r2SCAN+SOC gives the tantalum oxide Ta6O (space group C2/m, no. 12) a DOS near EF (about ±0.4 eV) of 0.586 states/eV per atom. optB88-vdW gives ScIn2SiS2 (space group C2/c, no. 15) (at 1 gigapascals) a DOS near EF (about ±0.4 eV) of 0.255 states/eV per atom. HSE06 gives the lanthanum lutetium selenide La6LuSe8 (space group Fm-3m, no. 225) a DOS near EF (about ±0.4 eV) of 0.370 states/eV per atom, a polycrystalline shear modulus in the Voigt-Reuss-Hill approximation of 35.75 GPa, a Young's modulus (Voigt–Reuss–Hill average) of 90.48 GPa, an elastic stiffness constant C11 of 156.9 GPa, an elastic stiffness constant C12 of 18.05 GPa and an elastic stiffness constant C44 of 22.15 GPa. r2SCAN predicts that Ti3NbSi2 (space group Cmme) has a DOS near EF (about ±0.4 eV) of 0.573 states/eV per atom and an energy difference ΔE with respect to the Fmm2 ordered configuration of 8.155 meV atom⁻¹. LDA predicts that Co2Ni3Si10 (space group Immm) has a DOS near EF (about ±0.4 eV) of 0.179 states/eV per atom. GFN1-xTB (tight binding) predicts that ordered Sn0.5Si3Ge2.5C (space group R3m, no. 160) (at 4.5 gigapascals) has a DOS near EF (about ±0.4 eV) of 0.114 states/eV per atom. WC gives intermetallic Ni2Fe2Co2Pd (space group Cm, no. 8) (0% unlike-species pairs, R3m ordering) a DOS near EF (about ±0.4 eV) of 1.080 states/eV per atom, a spin polarisation near the Fermi level of -58.00 % and a maximum site-projected spin moment of 2.673 μB. r2SCAN gives intermetallic Fe7Ni9 (space group I4/mmm, no. 139) (remark: not the ground state; doubtful) a DOS near EF (about ±0.4 eV) of 1.093 states/eV per atom, a spin polarisation near the Fermi level of -16.09 % and a maximum site-projected spin moment of 3.139 μB. PBEsol predicts that intermetallic Zr2CrHf2Mn (space group Cmcm, no. 63) (at the lattice parameters of Zr2CrTi2Mn) has a DOS near EF (about ±0.4 eV) of 1.011 states/eV per atom, a polycrystalline shear modulus in the Voigt-Reuss-Hill approximation of 39.64 GPa, a Young's modulus (Voigt–Reuss–Hill average) of 111.5 GPa, a Poisson's ratio (Voigt–Reuss–Hill average) of 0.407, a polycrystalline P-wave velocity of 4.768 km/s and a vt (polycrystal) of 1.890 km/s. MVS predicts that intermetallic Ta2MoPd9 (space group P4/mmm, no. 123) (+1.2% (001) biaxial strain) has a DOS near EF (about ±0.4 eV) of 0.669 states/eV per atom, a spin polarisation near the Fermi level of 38.78 % and a maximum site-projected spin moment of 2.746 μB. WC predicts that the manganese copper germanide Mn2Cu3Ge (space group P6_3/mmc, no. 194) (remark: not the ground state) has a DOS near EF (about ±0.4 eV) of 0.728 states/eV per atom, a spin polarisation near the Fermi level of -51.72 % and a maximum site-projected spin moment of 3.412 μB. PBEsol gives La2Co2PbGe3Si2 (space group Iba2, no. 45) a DOS near EF (about ±0.4 eV) of 0.383 states/eV per atom and an energy difference ΔE with respect to the C2 ordered configuration of -2.418 meV atom⁻¹.